DFT results

Crystal, Case, Method, Remark, Segregation energy relative to an interstitial site in bulk Ru (negative = favorable segregation) [eV]
C at the (213̄1) twin boundary in hcp Ru, "interstitial site of lowest energy, 1 impurity atom per 0.93 nm²", DFT (r2SCAN), this method missed its lab check, -1.44